Simulation summary

compound  space group  functional  result
Ba₂PtO₂F₂  I4/mmm  rVV10  density of states within about 0.2 eV of the Fermi level 0.431 states/eV per atom
SrLaPSe  R3m  PBEsol  calculated smallest direct gap 1.056 eV